HISS predicts that Ta2Mo5Co (Pmmm) has a density of states within about 0.2 eV of the Fermi energy of 0.358 states/eV per atom, a degree of spin polarisation around E<sub>F</sub> of 2.32 % and a largest on-site spin moment of 1.889 Bohr magnetons. HSE06 gives CrSi2-type tantalum digermanide a density of states within about 0.2 eV of the Fermi energy of 0.305 states/eV per atom, a G<sub>H</sub> of 122.6 GPa, a Hill-averaged Young's modulus of 296.2 GPa, an elastic constant C<sub>11</sub> of 309.0 GPa, an elastic constant C<sub>12</sub> of 80.39 GPa and an elastic constant C<sub>13</sub> of 80.13 GPa. PBEsol predicts that EuCo<sub>4</sub>P<sub>3</sub> (#123) (+1% (001) biaxial strain) has a density of states within about 0.2 eV of the Fermi energy of 0.652 states/eV per atom, a degree of spin polarisation around E<sub>F</sub> of 24.80 %, a largest on-site spin moment of 6.656 Bohr magnetons, an elastic strain energy of 2.317 meV atom⁻¹ and a half-trace of the in-plane stress tensor (compression negative) of 2.640 GPa. LDA predicts that MnFeGe (#59) (under 4 GPa pressure) has a density of states within about 0.2 eV of the Fermi energy of 0.702 states/eV per atom, a degree of spin polarisation around E<sub>F</sub> of -33.63 % and a largest on-site spin moment of 2.626 Bohr magnetons. HISS predicts that HgMg<sub>3</sub>Se<sub>3</sub>Te (#156) has a calculated direct gap E<sub>g</sub>,dir of 1.587 eV. SevenNet-0 (machine-learned potential) gives Y<sub>3</sub>PtLi<sub>2</sub> (#164) (remark: without LO-TO splitting) a maximum zone-center phonon frequency (no LO-TO splitting) of 259 cm⁻¹. PET-MAD-S 1.6 (machine-learned potential) gives Sn<sub>2</sub>Pb<sub>3</sub>Si<sub>3</sub> (#38) (+0.75% (001) biaxial strain) an elastic strain energy of 0.748 meV atom⁻¹ and a half-trace of the in-plane stress tensor (compression negative) of 0.508 GPa. PBEsol predicts that SnCdSSe (#10) has an average volume per atom of 23.0 Å^3/atom.